r2SCAN+U run on tetragonal RbCeCu2F8 (space group No. 97) finished: saturation magnetization = 0.064 T
r2SCAN+U run on trigonal TlScPuBr6 (space group No. 163) finished: electric field gradient (EFG) Vzz at bromine nuclei = -10.8 ×10²¹ V/m², asymmetry parameter η of the Br EFG tensor = 0.87, abs(CQ) for Br = 80.8 MHz, highest pure quadrupole resonance frequency of bromine = 45.2 MHz